First-principles data

| Compound | Symmetry | Case | Functional | ⟨δ⟩ relative to CaSnO$_3$ or SnO$_2$ [mm/s] |
|---|---|---|---|---|
| trigonal ScTi$_3$Sn$_2$N$_2$ | P3m1, trigonal | 119Sn Mössbauer parameters | r2SCAN | 2.04 |